First-principles data

Compound, Symmetry, Method, Result
NiSiP2, P-4m2, DFT (r2SCAN), density 3.70 g/cm³; cohesive energy 4.34 eV/atom; states at Fermi level 0.396 per eV per atom
Sr3CdZn5O9, Cc, DFT-PBEsol, density 5.39 g/cm³